First-principles data

When Ba₃Cu₆SiGe₂ in C2/m is calculated with r2SCAN+SOC (remark: doubtful: it includes the strain energy of another functional's geometry), the formation energy per atom is -0.29 eV per atom.
We ran PBEsol on the (100) surface of TlInSe (thallium indium selenide) in C2/m (thickness t = 5.4 Å) and found that its γ_surf is 0.21 J m-2.
We ran r2SCAN+D3(BJ) on ordered Hf₀.₅Zr₀.₅Se₅ in Amm2 and found that its E_mix (ref. ZrSe₅ and HfSe₅, both Cmcm) is 0.072 meV/atom.
When the (010) surface of Cs4PtO4 in C2/m (13.2 Å film) is calculated with SG4, the work function Φ is 3.11 eV.
We ran TASK on Hf_Ta in 2H-tantalum disulphide in P6₃/mmc (1 out of 8) (remark: doubtful: the cells may differ in a second way, such as a distortion that only some of them made, so their differences needn't come from the stated change) and found that its density of electronic states g(E) within roughly 0.4 eV on either side of the Fermi level is 0.446 states/eV per atom.
When RuGeSi(001) surface in P4/nmm (thickness t = 21.5 Å) is calculated with PBEsol, the density of electronic states g(E) within roughly 0.2 eV on either side of the Fermi level is 0.340 states/eV per atom.
When the (11-20) surface of Hf2GaC in P63/mmc (4.9 Å film) is calculated with PBEsol, the work function Φ is 3.65 eV.
When a neutral As interstitial in In6PAs2Sb3 in Cm (24-atom cell, from the pure elements) is calculated with PBEsol (remark: doubtful: it relaxed to a cell whose proportions differ from the given one's by over 8%), the formation energy E_f is 1.91 eV.
We ran LDA on Rb₂LiCdF₆ (rubidium lithium cadmium fluoride) in Fm3̄m (remark: doubtful: the average over energy may be far from the value at the Fermi level itself, and can even change the other way) and found that its density of electronic states g(E) within roughly 0.4 eV on either side of the Fermi level is 0.561 states/eV per atom.
When neutral Clᵢ in KLiMnCl₆ (potassium lithium manganese chloride) in P312 (27 atoms per supercell) is calculated with PBEsol, the M_tot per cell is 10 μB and the maximum atom-resolved spin moment is 3.133 μB.
When neutral Va_F in CaH₂F₄ in Fddd (28 atoms per supercell) is calculated with r2SCAN, the calculated widest gap in the density of states around EF is 3.305 eV and the calculated E_gap (HOMO-LUMO) is 3.305 eV.
We ran MACE-MPA-0 (machine-learned potential) on Ti2Ge in P4/nmm and found that its cell volume per atom is 16.0 Å^3/atom.
We ran r2SCAN+SOC on LaSc2Ga4 in Immm and found that its density of electronic states g(E) within roughly 0.2 eV on either side of the Fermi level is 0.524 states/eV per atom.
We ran SOGGA on the (110) surface of BiGaSe₃ (bismuth gallium selenide) in P2₁/m (thickness t = 13.9 Å) and found that its VBM depth below vacuum is 5.72 eV.
When Fe_Ni (site 1 of 2) in CaNi₄O₈ (calcium nickel oxide) in R3̄m (1 out of 8) is calculated with r2SCAN+rVV10, the M_tot per cell is 8 μB and the maximum atom-resolved spin moment is 4.051 μB.
We ran PBEsol on Zn_Al in L12 titanium trialuminide (1 out of 24) and found that its density of electronic states g(E) within roughly 0.4 eV on either side of the Fermi level is 0.538 states/eV per atom.
We ran r2SCAN on neutral Oᵢ in ScBiSe (scandium bismuth selenide) in P4/nmm (24 atoms per supercell) and found that its displacement d_max of the most displaced host atom is 0.338 angstrom.
When Y₂ScN₃ (yttrium scandium nitride) in Cmc2₁ is calculated with PBEsol, the polycrystalline shear modulus in the Voigt-Reuss-Hill approximation is 50.91 GPa, the Hill Young's modulus EH is 136.4 GPa and the VRH Poisson's ratio is 0.340.
We ran HSE06 on CaRu₂As₂ (calcium ruthenium arsenide) in I4/mmm and found that its density of electronic states g(E) within roughly 0.2 eV on either side of the Fermi level is 0.207 states/eV per atom.
We ran SevenNet-0 (machine-learned potential) on Sr₂ScO₃F in P4/nmm and found that its polycrystalline shear modulus in the Voigt-Reuss-Hill approximation is 41.49 GPa, its Hill Young's modulus EH is 108.1 GPa, its C11 is 147.8 GPa, its C12 is 61.51 GPa, its C13 is 61.71 GPa and its C33 is 153.6 GPa.
We ran PBEsol on intermetallic SrGa₆(101) surface in P4/nbm (thickness t = 9.5 Å) (remark: doubtful: the cells may differ in a second way, such as a distortion that only some of them made, so their differences needn't come from the stated change) and found that its work function Φ is 3.80 eV.
When CuGe₂As₃ in Imm2 is calculated with WC (remark: doubtful: it includes the strain energy of another functional's geometry), the formation energy per atom is 0.00 eV per atom.
When neutral Hᵢ in intermetallic CaCu₂Al in R3̄m (32-atom host supercell, chemical potentials taken from the elemental phases) is calculated with r2SCAN+D3(BJ)-ATM (remark: doubtful: it includes the strain energy of another functional's geometry), the formation energy E_f is -0.38 eV.
When ordered GaAs₀.₅Sb₀.₅(001) surface in P2₁ (thickness t = 10.9 Å) is calculated with HSE06 (remark: doubtful: it includes the strain energy of another functional's geometry), the γ_surf is 0.41 J m-2.
When Cr2Ga2Se3S3 in Cm is calculated with rev-vdW-DF2, the formation energy per atom is -0.64 eV per atom.
We ran r2SCAN on LaRhP in P63/mmc and found that its a is 4.114 angstrom, its c lattice constant is 8.446 angstrom, its volumetric mass density is 7.319 g/cm³, its mean nearest-neighbour (NN) spacing is 2.643 angstrom and its shortest nearest-neighbor distance is 2.375 angstrom.
We ran r2SCAN+rVV10 on Ni substituting for Cr in WMoCrC3 in P-6 (1 in 6) and found that its density of electronic states g(E) within roughly 0.4 eV on either side of the Fermi level is 0.338 states/eV per atom.
We ran BEEF-vdW on Se substituting for O in cubic BaFeO3 in Pm-3m (8.33% Se) and found that its density of electronic states g(E) within roughly 0.4 eV on either side of the Fermi level is 0.301 states/eV per atom, its spin polarisation near the Fermi level is -14.10 %, its M_tot per cell is 15.95 μB and its maximum atom-resolved spin moment is 3.205 μB.
When the (11-20) surface of KRhSe2 in R3m (3.8 Å film) is calculated with PBEsol, the γ_surf is 0.57 J m-2.
We ran PBEsol on intermetallic Zr₂Ni₂Sn(100) surface in P4₂/mnm (thickness t = 3.5 Å) and found that its work function Φ is 3.78 eV.
We ran r2SCAN on neutral Va_Rb (site 1 of 3) in FrRb₃Te₂ (francium rubidium telluride) in P4̄m2 (24 atoms per supercell) and found that its calculated widest gap in the density of states around EF is 2.105 eV and its calculated E_gap (HOMO-LUMO) is 0.000 eV.
We ran PBEsol on LaScPt₂Ge₂ (lanthanum scandium platinum germanide) in P3̄m1 and found that its density of electronic states g(E) within roughly 0.2 eV on either side of the Fermi level is 0.388 states/eV per atom, its polycrystalline shear modulus in the Voigt-Reuss-Hill approximation is 56.76 GPa, its Hill Young's modulus EH is 147.8 GPa, its C11 is 250.3 GPa, its C12 is 119.1 GPa and its C13 is 65.87 GPa.